Computed values

Crystal	Space group	Theory	Remark	Average volume per atom [Å³/atom]
Rb2CuF5	P4/mmm	r2SCAN+rVV10	not the ground state	18